Computed values

r²SCAN+rVV10 predicts that a surface Ta atom (bonded to H and 10 Ta, and to C of the adsorbate; 0.1 Å above the adsorbate-free surface's top heavy atom; one of 2 alike) beside reacted ZnEt2 (split into C2H5Zn (on Ta) and C2H5 (on Ta)) on adsorbate-free Ta(110) (coverage 0.81 per nm²) (remark: other products may be lower) has an internuclear distance of the tantalum-hydrogen bond of 2.16 Å, a shortest Ta–Ta bond length of 2.80 Å, a longest Ta–Ta bond length of 3.34 Å and a substrate–adsorbate bond distance d(Ta–C) of 2.47 Å.